Calculated properties

KLi2NbS4 (space group I-42m)
functional: HSE06 hybrid DFT
calculated least direct gap: 3.03 eV

YCu2InO4 (space group P-3m1)
functional: HSE06 hybrid DFT
calculated least direct gap: 2.78 eV
calculated band gap with spin-orbit coupling: 1.89 eV